DFT results

orthorhombic I3In2Na (Immm) by r²SCAN -> harmonic average of the effective mass of holes over crystal directions 0.464 m0
KTlH2Cl4 (I422) by vdW-DF2 -> harmonic average of the effective mass of holes over crystal directions 0.876 m0
monoclinic C6HfSi4Ti (Cm) by r²SCAN -> harmonic average of the effective mass of holes over crystal directions 1.045 m0
Cd2HgZnTe4 (P-4m2) by AM05 (remark: doubtful: the gap is so narrow that the bands may be inverted) -> harmonic average of the effective mass of holes over crystal directions 0.074 m0
monoclinic CK3N4NaSi (Cm) by GGA-PBEsol (remark: doubtful) -> harmonic average of the effective mass of holes over crystal directions 3.884 m0
rhombohedral CoIr3Sb4Se4 (R3) by GGA-PBEsol -> harmonic average of the effective mass of holes over crystal directions 0.387 m0, isotropic shear modulus μ (Hill approximation) 85.67 GPa, Young's modulus E in the Hill approximation 213.7 GPa, C11 250.6 GPa, C12 83.43 GPa
cubic AsLiRuZr (F-43m) by GGA-PBEsol -> harmonic average of the effective mass of holes over crystal directions 0.639 m0, isotropic shear modulus μ (Hill approximation) 64.80 GPa, Young's modulus E in the Hill approximation 170.4 GPa, C11 208.9 GPa, C12 125.9 GPa
MgCd2AsClI2 (Pm) by r2SCAN+D3(BJ) (remark: doubtful) -> harmonic average of the effective mass of holes over crystal directions 0.385 m0
trigonal Ag2Br6Hf (P-31m) by vdW-DF2 (remark: doubtful) -> harmonic average of the effective mass of holes over crystal directions 1.419 m0
rhombohedral F6NiW (R-3) by MGGAC (remark: doubtful) -> harmonic average of the effective mass of holes over crystal directions 5.221 m0
tetragonal NOV (I41md) by MS0 -> harmonic average of the effective mass of holes over crystal directions 0.359 m0
triclinic CdMg5S2Se4 (P1) by optB88-vdW -> harmonic average of the effective mass of holes over crystal directions 0.526 m0
CsNaS (R-3m) by GGA-PBEsol (remark: doubtful) -> harmonic average of the effective mass of holes over crystal directions 5.069 m0
cubic AsBr3Sr3 (Pm-3m) by r²SCAN -> harmonic average of the effective mass of holes over crystal directions 0.417 m0
monoclinic HgMgO3Zn (P2/m) by GAM (remark: doubtful) -> harmonic average of the effective mass of holes over crystal directions 1.401 m0
CsRbPbBrI3 (Imm2) by TASK -> harmonic average of the effective mass of holes over crystal directions 0.352 m0